- monoclinic KCuRhBr6 [C2, monoclinic]: r2SCAN+rVV10 valence-band effective DOS at 300 K 2.6e+20 cm⁻³, valence-band separation Ev1 − Ev2 within the VBM spin channel 0.20 eV, separation of the valence-band edges of the two spin channels 0.23 eV